Calculated properties

| crystal | symmetry | functional | distance to the next valence band of its spin [eV] |
|---|---|---|---|
| Fe2AcYO6 | Cm, no. 8 | r2SCAN+U | 0.20 |
| TcTl2I2Cl4 | C2/m, no. 12 | r2SCAN+rVV10 | 0.01 |
| CrLiF4 | P21/c, no. 14 | r2SCAN+U | 0.10 |
| VTl3Cs3Br8 | R-3m, no. 166 | r2SCAN+U+rVV10 | 0.00 |
| CuH2P2O7 | C2/c, no. 15 | r2SCAN+rVV10 | 0.03 |
| CuNi3O4 | Cmmm | r2SCAN+U | 1.22 |
| V3FeMg2O11 | P-1, no. 2 | r2SCAN+U | 0.01 |
| Cm2SCl4 | C2/c, no. 15 | r²SCAN | 0.00 |